Ac2SeSBr2 (P-4m2, No. 115) by r²SCAN+D3(BJ) → average electronic part of the relative permittivity 4.560, zero-frequency electronic refractive index (directional average) 2.135, optical anisotropy Δn (ne − no) -0.103
Cd3Hg3S4Se2 (P3m1, No. 156) by r²SCAN → E_form -0.52 eV per atom
Sc3InB4 (Pmmm, No. 47) by HSE → min. optical phonon freq. at Γ (imag. as negative) 134.8 1/cm
CoNi7 (Cmmm, No. 65) by MACE-MPA-0 (machine-learned potential) → E_form 0.00 eV per atom
CuAu-I-type IrMn, +0.75% strain applied along the [001] axis by HSE → calculated bandgap 0.00 eV
Mn2SnTe4 (Cmmm, No. 65) by r²SCAN (remark: not the ground state) → min. optical phonon freq. at Γ (imag. as negative) 48.24 1/cm
HfTiSi4 (C2/m, No. 12) by r²SCAN → DOS within ~0.2 eV of EF 0.461 states/eV per atom, isotropically averaged Drude plasma energy 6.100 eV, orientation-averaged ρλ product 9.829 10⁻¹⁶ Ω m²
InSn (P4/mmm) by rMS-RPBEl → mean atomic volume 26.8 Å^3/atom
Cd2Sn2P3Sb (C2), +4.5% biaxial strain in the (010) plane, other dimensions held by r²SCAN (remark: without LO-TO splitting) → ω_max(Γ) 286 1/cm
In2Ga2BN5 (I-4m2, No. 119) by GFN1-xTB (tight binding) (remark: without LO-TO splitting) → ω_max(Γ) 763 1/cm
SnMoTe4 (P-6m2, No. 187), cell parameters taken from TiMoTe4 by rMS-RPBEl → DOS within ~0.2 eV of EF 0.346 states/eV per atom
selenium monosulfide (SeS) (P1, No. 1), (010) in-plane biaxial strain of +1.5% by r²SCAN+rVV10 (remark: doubtful: it relaxed to a cell whose proportions differ from the given one's by over 8%) → calculated bandgap 1.39 eV